Calculated properties

Task: estimate the r²SCAN result for the (100) surface of barium platinum silicide (BaPtSi3) [No. 107] (thickness t = 4.4 Å) (remark: doubtful: it includes the strain energy of another functional's geometry).
Answer: surface formation energy 0.8 J/m²

Task: estimate the PET-MAD-S 1.6 (machine-learned potential) result for the intermetallic AuCuCd2Pb2(110) surface [No. 22] (thickness t = 4.8 Å).
Answer: surface formation energy 0.6 J/m²

Task: estimate the PET-OMat-S (machine-learned potential) result for the ThCr2Si2-type BaP2Zn2(100) surface (thickness t = 4.0 Å).
Answer: surface formation energy 0.5 J/m²

Q: What does GGA-PBE give for the (001) surface of scandium aluminum nitride (Sc2AlN3) [No. 71] (thickness t = 13.9 Å)?
A: The surface formation energy is 2.6 J/m².

Q: What does PET-OMAD-S (machine-learned potential) give for the (001) surface of barium silver oxide (BaAgO2) [No. 63] (thickness t = 4.4 Å)?
A: The surface formation energy is 0.8 J/m².

Task: estimate the GGA-PBE result for the (100) surface of BaZnPF [P4/nmm] (6.3 Å film).
Answer: surface formation energy 0.6 J/m²

Q: What does GGA-PBE give for the (110) surface of TiVSi4 [F222] (4.1 Å film)?
A: The surface formation energy is 1.8 J/m².

Task: estimate the MACE-MPA-0 (machine-learned potential) result for the (100) surface of In2AlSb3 [I-4m2] (4.6 Å film).
Answer: surface formation energy 0.4 J/m²

Q: What does SCAN give for the Cd3S3Se2Zn2(11-20) surface [No. 160] (thickness t = 4.1 Å) (remark: doubtful: it includes the strain energy of another functional's geometry)?
A: The surface formation energy is 0.4 J/m².

Q: What does revPBE+D3(BJ) give for the theta-Al2O3(100) surface (thickness t = 22.9 Å) (remark: doubtful: it includes the strain energy of another functional's geometry)?
A: The surface formation energy is 1.2 J/m².
In experiments on Al2O3 (phase not stated), the mean surface energy is 0.905 J/m² (face).

Task: estimate the GGA-PBEsol result for the (101) surface of CuO [P42/mmc] (7.6 Å film).
Answer: surface formation energy 0.7 J/m²

Q: What does SevenNet-0+D3(BJ) (machine-learned potential) give for the SSe2Te2Zn5(11-20) surface [No. 160] (thickness t = 6.1 Å)?
A: The surface formation energy is 0.5 J/m².